Simulation summary

gas-phase ion-pair formation e⁻ + Si(vinyl)F2 → SiF2⁻ + C2H3⁺ + e⁻ by PBE0-D3(BJ)//ωB97X-D3(BJ) (remark: not checked against measurements) -> thermodynamic threshold energy at 0 K 10.47 eV
clean (110) surface of molybdenum, surface Mo atom (bonded to 10 Mo, and to O and Ru of the adsorbate; level with the adsorbate-free surface's top heavy atom; one of 3 alike) beside reacted RuO4 (split into ORu (on Mo) and 3 × O (on Mo)), coverage 0.89 per nm² by r2SCAN+rVV10 (remark: other products may be lower) -> length of the shortest molybdenum–molybdenum bond 2.62 Å, d_max(Mo–Mo) 3.41 Å, molybdenum–oxygen bond distance to the adsorbate 2.06 Å, molybdenum–ruthenium bond distance to the adsorbate 2.43 Å
4H-SiC (P63mc), O on C's site, 4H polytype, hexagonal (h) C site, charge +2, no free-carrier scattering, 1e20 defects/cm³ by r2SCAN + T-matrix and Boltzmann transport (remark: this method missed its lab check on dopants that give free carriers) -> ⟨τ_ph-def⁻¹⟩ at 2 THz (mass difference only) 0.0014 ns⁻¹, ⟨τ_ph-def⁻¹⟩ at 3 THz (mass difference only) 0.0073 ns⁻¹, ⟨τ_ph-def⁻¹⟩ at 4 THz (mass difference only) 0.024 ns⁻¹, ⟨τ_ph-def⁻¹⟩ at 6 THz (mass difference only) 0.13 ns⁻¹, ⟨τ_ph-def⁻¹⟩ at 8 THz (mass difference only) 0.69 ns⁻¹, ⟨τ_ph-def⁻¹⟩ at 12 THz (mass difference only) 0.82 ns⁻¹
HfCl4(ads) on a-SiO2, OH site density 4.1 /nm², coverage 0.69 per nm², intact by RPA+rSE@PBEsol//r2SCAN+rVV10 (remark: not checked against measurements; distant slab atoms move, so it may depend on the cell's size; one small patch, and a learned potential made the glass; the surface is metastable, as it has a lower form) -> adsorption energy (negative if bound) -1.35 eV
amorphous InGaZnO4 of low density (5.53 g/cm³), Zn atom (bonded to 4 O at 1.91 to 2.06 Å), defect-free, quenched sample 4 by DFT (r2SCAN) (remark: such values missed their lab check; a learned potential made the glass) -> electric quadrupole interaction constant C_Q(⁶⁷Zn) -9.3 MHz, asymmetry η_Q of the quadrupole coupling tensor 0.45
non-crystalline In–Ga–Zn oxide with [In]:[Ga]:[Zn] = 1:2:1, O atom (bonded to 1 In, 1 Ga and 1 Zn; 3.09 Å from the defect) at an O vacancy (charge 0; the missing O was bonded to 1 In, 2 Ga and 1 Zn; nearest metals Ga at 1.6 Å, In at 1.7 Å, Ga at 2.1 Å, Zn at 2.5 Å and Zn at 3.6 Å) by LAK on r2SCAN geometries (remark: such values missed their lab check; a learned potential made the glass) -> ¹⁷O C_Q 4.17 MHz
alpha-Si3N4 (P31c), Sr on Si's site, on the 6c site with 4 N neighbours at a mean 1.74 Å by DFT (r2SCAN) (remark: this charge state isn't settled) -> shortest Sr–N separation, defect charge -2 2.39 Å, off-center distance of the Sr dopant, charge state -2 2.26 Å
La2Ru3Ge5 (Ibam), r2SCAN structure, axes c < a < b by DFT (r2SCAN) -> resistivity–mean free path product for transport along a, constant-λ approximation 74.6 ×10⁻¹⁶ Ω m², ρλ along the b axis at constant λ 135 ×10⁻¹⁶ Ω m², ρ₀λ product along c (constant mean free path approximation) 54.1 ×10⁻¹⁶ Ω m², resistivity-mean free path product ρλ in the constant-λ approximation (from the orientationally averaged conductivity) 76.4 ×10⁻¹⁶ Ω m²